Computed values

Compound; Symmetry; Theory; Remark; Result
C2Nb4Ni; Cmcm; r2SCAN meta-GGA; -; "N_4d(EF) of Nb in states/(eV·Nb atom) 0.70; N_3d(EF) of Ni in states/(eV·Ni atom) 0.79; N_2p(EF) of C in states/(eV·C atom) 0.10"
Cr5Ir6V; Immm; r2SCAN meta-GGA; -; B0 239 GPa
AlScY2; P4/mmm; r2SCAN meta-GGA; -; formation energy per atom -0.20 eV atom⁻¹
CrFeNbV; F-43m; r2SCAN meta-GGA; -; "wavelength of the dip in reflectivity 450 nm; reflectance at the dip 52 %"
Br4K2O2U; C2/m; r2SCAN+rVV10 shifted to the HSE06 gap; -; "absorption threshold for vertical transitions at α = 1 μm⁻¹ 3.60 eV; calculated onset energy in excess of the band gap Eg 0.14 eV; absorption threshold for vertical transitions at α = 10 μm⁻¹ 3.67 eV; optical absorption coefficient for vertical transitions at a wavelength of 589 nm 0.00 per μm; ideal solar conversion efficiency of a 0.5 micron thick PV cell without phonon-assisted absorption 0.9 %"
Bi2Pt2Sr; P4/nmm; r2SCAN+rVV10; -; "N_4d(EF) of Sr in states/(eV·Sr atom) 0.41; N_5d(EF) of Pt in states/(eV·Pt atom) 0.36; N_6s(EF) of Bi in states/(eV·Bi atom) 0.062; N_6p(EF) of Bi in states/(eV·Bi atom) 0.49"
C14H26N2O10; P1; r2SCAN+rVV10; -; "n-type DOS effective mass 15 m₀; effective DOS Nc (T = 300 K) 1.5e+21 per cm³; energy of the next conduction band above the lowest one 0.16 eV; mh 5.2 m₀; DOS effective mass m*_DOS (holes) 6.0 m₀; effective density of states in the valence band at 300 K 3.7e+20 per cm³"
Bi2PSc2Sr2; I4/mmm; r2SCAN+rVV10; -; formation energy per atom -1.18 eV atom⁻¹
CaY2Cu4Ga2; C2/m; r2SCAN meta-GGA; -; "bare intraband plasma frequency ħω_p 3.64 eV; smallest principal value of unscreened ħω_p 2.58 eV; lowest-energy plasmon 12.83 eV; plasmonic quality factor −ε1/ε2 at 633 nm 0.69; solar absorptance αs (opaque) 36 %; fraction of daylight transmitted by a 10-nm-thick film 35 %"
CsLaO4Ti; P21/m; r2SCAN shifted to the HSE06 gap; -; "long-wavelength index of refraction 1.80; high-frequency dielectric constant 3.24; 589 nm refractive index 1.83; optical birefringence (λ → ∞) 0.101; birefringence Δn at 589 nm 0.109; V-number 37"
Au2Ga3Zr2; Cmcm; r2SCAN meta-GGA; -; "absorptive part of the interband relative permittivity at 3 eV 16; absorptive part of the interband relative permittivity at 5 eV 10"
Ho3LaS6; P21/m; HSE06 hybrid DFT; 4f levels left out; calculated electronic band gap 1.82 eV